Calculated properties

Formula  Symmetry  Functional  Result
La6CoRuIn2  No. 225  DFT (r2SCAN)  interband contribution to ε2 at 0.5 eV 51; interband contribution to ε2 at 0.75 eV 60; interband contribution to ε2 at 1 eV 48; interband contribution to ε2 at 1.25 eV 21; interband contribution to ε2 at 1.5 eV 21; interband contribution to ε2 at 2 eV 16
CaCo3B2  No. 191  DFT (r2SCAN)  interband contribution to ε2 at 3 eV 11; interband contribution to ε2 at 5 eV 6.9
MgAgSb  Pnma  DFT (r2SCAN)  interband contribution to ε2 at 3 eV 22; interband contribution to ε2 at 5 eV 7.1
FeNi2  No. 63  DFT (r2SCAN)  interband contribution to ε2 at 3 eV 14; interband contribution to ε2 at 5 eV 6.1
CaTa2Ru3  P4/mmm  DFT (r2SCAN)  interband contribution to ε2 at 0.5 eV 49; interband contribution to ε2 at 0.75 eV 39; interband contribution to ε2 at 1 eV 37; interband contribution to ε2 at 1.25 eV 32; interband contribution to ε2 at 1.5 eV 27; interband contribution to ε2 at 2 eV 23
SrMgGaGe2  No. 119  DFT (r2SCAN)  interband contribution to ε2 at 3 eV 18; interband contribution to ε2 at 5 eV 6.2
SrCuZn2Ga  No. 44  DFT (r2SCAN)  interband contribution to ε2 at 0.5 eV 58; interband contribution to ε2 at 0.75 eV 34; interband contribution to ε2 at 1 eV 39; interband contribution to ε2 at 1.25 eV 31; interband contribution to ε2 at 1.5 eV 30; interband contribution to ε2 at 2 eV 19
Ba2Ag4ZnGa3  No. 115  DFT (r2SCAN)  interband contribution to ε2 at 3 eV 5.4; interband contribution to ε2 at 5 eV 4.9
Ca3Cu4Ga2  C2/m  DFT (r2SCAN)  interband contribution to ε2 at 0.5 eV 90; interband contribution to ε2 at 0.75 eV 56; interband contribution to ε2 at 1 eV 43; interband contribution to ε2 at 1.25 eV 24; interband contribution to ε2 at 1.5 eV 19; interband contribution to ε2 at 2 eV 17
NdAuSb  No. 194  DFT (r2SCAN)  interband contribution to ε2 at 3 eV 13; interband contribution to ε2 at 5 eV 8.7
LaAlSi  No. 109  DFT (r2SCAN)  interband contribution to ε2 at 3 eV 14; interband contribution to ε2 at 5 eV 8.6
TiTa2Pt  No. 40  DFT (r2SCAN)  interband contribution to ε2 at 0.5 eV 84; interband contribution to ε2 at 0.75 eV 58; interband contribution to ε2 at 1 eV 45; interband contribution to ε2 at 1.25 eV 48; interband contribution to ε2 at 1.5 eV 48; interband contribution to ε2 at 2 eV 37
Nb2PtSe2S4  No. 12  r2SCAN+rVV10  interband contribution to ε2 at 3 eV 9.8; interband contribution to ε2 at 5 eV 11
Ti6RhAs2  P-62m  DFT (r2SCAN)  interband contribution to ε2 at 0.5 eV 62; interband contribution to ε2 at 0.75 eV 44; interband contribution to ε2 at 1 eV 34; interband contribution to ε2 at 1.25 eV 40; interband contribution to ε2 at 1.5 eV 35; interband contribution to ε2 at 2 eV 24
Sc3S2  No. 166  DFT (r2SCAN)  interband contribution to ε2 at 3 eV 5.1; interband contribution to ε2 at 5 eV 4.4
PtAg4  R-3m  DFT (r2SCAN)  interband contribution to ε2 at 3 eV 5.3; interband contribution to ε2 at 5 eV 4.7